1. 3C-SiC (F-43m), Al on C's site, charge +1, 2 unpaired electrons, no free-carrier scattering: r²SCAN + T-matrix and Boltzmann transport (remark: this method missed its lab check on dopants that give free carriers; the defect's scattering is probably a little low; leaves out scattering by the defect's spin or reorientation; may not be converged in the phonon mesh; rough, as its electronic state depends on the k-points) κL at 300 K with 1 × 10¹⁷ defects/cm³ 501 W m⁻¹ K⁻¹, κph (T = 300 K, n_def = 1 × 10¹⁸ cm⁻³) 470 W m⁻¹ K⁻¹, lattice thermal conductivity at 300 K for a defect concentration of 1 × 10¹⁹ cm⁻³ 357 W m⁻¹ K⁻¹, lattice thermal conductivity (LTC) with 1 × 10^20 defects/cm^3 at T = 300 K 187 W m⁻¹ K⁻¹
2. C (Fd3̄m), Zn interstitial, charge state +2, free-carrier scattering neglected: HSE06 (partly with r²SCAN force constants) + T-matrix and Boltzmann transport (remark: the same calculation in r2SCAN missed its lab check on dopants that give free carriers; may not be converged in the phonon mesh; rough, as it's largely extrapolated to long waves; from a small supercell, whose images affect the defect strongly) lattice thermal conductivity at 300 K for a defect concentration of 1 × 10²¹ cm⁻³ 90.4 W m⁻¹ K⁻¹
3. w-AlN, substitutional C on the Al site, q = +1, defect density 1×10²⁰ cm⁻³, without phonon-carrier scattering, orientational average: r²SCAN + T-matrix and Boltzmann transport (remark: this method missed its lab check on dopants that give free carriers; the defect's scattering is probably a little low) LTC at 300 K with the defect modelled solely by changes in interatomic force constants 249 W m⁻¹ K⁻¹
4. wurtzite GaN (P63mc), Br on N's site, charge +2, no free-carrier scattering, 1e20 defects/cm³, averaged over directions: HSE06 (partly with r²SCAN force constants) + T-matrix and Boltzmann transport (remark: the same calculation in r2SCAN missed its lab check on dopants that give free carriers; the defect's scattering is probably a little low) lattice thermal conductivity at 300 K with a boundary scattering length of 20 nm 14.6 W m⁻¹ K⁻¹, lattice thermal conductivity at 300 K with a boundary scattering length of 100 nm 28.6 W m⁻¹ K⁻¹, lattice thermal conductivity at 300 K with a boundary scattering length of 1000 nm 50.9 W m⁻¹ K⁻¹
5. alpha-Al₂O₃ (R3̄c), substitutional Be on the Al site, defect charge +3, Be in a relaxed off-site position, scattering by free carriers excluded, 1e20 defects per cm³, mean over crystal directions: HSE06 (partly with r²SCAN force constants) + T-matrix and Boltzmann transport (remark: the same calculation in r2SCAN missed its lab check on dopants that give free carriers; the defect's scattering is probably a little low) LTC at 300 K with the defect modelled solely by changes in interatomic force constants 27.3 W m⁻¹ K⁻¹
6. beta-Ga₂O₃, substitutional Se on the O site, O_3c site (2 oct. Ga nearest neighbors), charge-neutral, defect conc. 1E20/cm³, directional avg.: HSE06 (partly with r²SCAN force constants) + T-matrix and Boltzmann transport (remark: the same calculation in r2SCAN missed its lab check) lattice thermal conductivity at 300 K with a boundary scattering length of 20 nm 4.97 W m⁻¹ K⁻¹, lattice thermal conductivity at 300 K with a boundary scattering length of 100 nm 7.76 W m⁻¹ K⁻¹, lattice thermal conductivity at 300 K with a boundary scattering length of 1000 nm 11.7 W m⁻¹ K⁻¹
7. GaInZnO₄ (R3m), substitutional P on the Ga site, modeled as ordered, q = +2 defects at 1E20/cm³, no phonon scattering by electrons or holes: r²SCAN + T-matrix and Boltzmann transport (remark: this method missed its lab check on dopants that give free carriers; the defect's scattering is probably a little low; the real, disordered material conducts heat much less well) κL (⊥ c, 300 K) 22.8 W m⁻¹ K⁻¹, lattice thermal conductivity along the c axis at 300 K 18.0 W m⁻¹ K⁻¹